| crystal | space group | system | method | result |
|---|---|---|---|---|
| CsRb₂NbSe₃Te | Cm | +2% [010] uniaxial strain | HISS | calculated band gap 2.93 eV |
| CsRb₃H₄Se₄ | P1 | - | r²SCAN | volume 30.7 Å³/atom |